Computed values

Formula, System, Theory, Remark, Minimum Ti–Si bond length [angstrom], Longest Ti–Si bond [angstrom], Titanium–chlorine bond distance to the adsorbate [angstrom]
bare C54-TiSi2(001), "surface Ti atom (bonded to 8 Si, and to Cl of the adsorbate; level with the adsorbate-free surface's top heavy atom; one of 3 alike) beside reacted SiCl4 (split into Cl3Si (on Si and Ti) and Cl (on Ti)), coverage 0.64 per nm²", r2SCAN+rVV10, "the thin slab distorts; the surface is metastable, as it has a lower form; other products may be lower", 2.57, 2.92, 2.71